Calculated properties

Compound, Case, Method, Remark, Result
"detachment of acac from BH₂ in BH₂OC(CH₃)(CHC(CH₃)(O))* on Ir(100), with both fragments remaining adsorbed", acac: acetylacetonate, harmonic transition-state theory on r2SCAN+rVV10//rev-vdW-DF2, "the same calculation in rev-vdW-DF2 missed its lab check on barriers; the barrier may be far too high, as the path may not begin at the reactant's lowest pose; a reactant or product has no intact minimum; further bonds break past the saddle", log10 of the probability of reaction per surface impingement from the gas at 300 °C 0.0
the reaction CH3OH* → CH3O* + H* on Ru(10-15) precovered with 1.2 dmpd per nm², "1.69 nm² cell, dmpd: 2,4-dimethylpentadienyl", harmonic transition-state theory on RPBE//rev-vdW-DF2, any barrier to entering the layer is left out, "log10 of the reactive uptake coefficient at 300 °C, excluding site blocking by the layer -4.7"
the reaction MoO2Cl2* → MoO2Cl* + Cl* on Mo(321) precovered with 12.6 NH per nm², 1.11 nm² cell, harmonic transition-state theory on RPBE//rev-vdW-DF2, "the saddle has no imaginary mode on a rigid slab; may be too fast, as any rise to the separated fragments isn't counted", "log10 of the reactive uptake coefficient at 300 °C, excluding site blocking by the layer 0.0"
CH₃CH₂I(ads) → C₂H₅(ads) + I(ads) on MeCp-covered Rh(111) (1.9 MeCp/nm²), cell cross-section 1.57 nm^2, harmonic transition-state theory on RPBE//rev-vdW-DF2, any barrier to entering the layer is left out, "log10 of the reactive uptake coefficient at 300 °C, excluding site blocking by the layer -8.7"